* indium dopant replacing germanium at site 2 of atomic plane 3 (coordinated by 3 Ge and 1 Si) at the interface between Si0.5Ge0.5 and amorphous Ni0.50(Si,Ge)0.50, sample 3: r2SCAN (VASP, relaxed, spin orbit: False) bulk-to-site segregation energy -0.268 eV, ΔΦBn 0.171 eV, V_doped − V_undoped 3.58 Å³
* chemisorbed oxygen on Ru/Mo(110) capped with one monolayer of Mo (-4.5% strain): PET-MAD (a learned potential) adsorption energy of oxygen at a coverage of 1/4 ML -5.57 eV, O adsorption energy (θ = 1/4 → 1/2 ML) -4.58 eV, differential O adsorption energy from 1/2 to 1 ML -4.01 eV, ω⊥ of adsorbed O at θ = 1/4 ML 510 1/cm